Simulation summary

HSE06 on r2SCAN geometries run on InGaZnO4 (R3m) with Re on 11.1% of the Zn sites (1.4×10²¹ cm⁻³), crystal with Ga and Zn in separate layers, periodic array of neutral dopants, at the undoped r2SCAN lattice, site symmetry 1, no spin-orbit coupling (remark: not checked against measurements; another form is close in energy, and other methods may prefer it) finished: computed mean energy of the third-lowest majority-spin Re d level in the gap (above the valence band edge) = 2.39 eV, computed bottom of the third-lowest majority-spin Re d level in the gap (above the valence band edge) = 2.31 eV, computed top of the third-lowest majority-spin Re d level in the gap (above the valence band edge) = 2.45 eV, filling of the third-lowest majority-spin Re d level in the gap = 100 %, share on Re of the third-lowest majority-spin Re d level in the gap = 62 %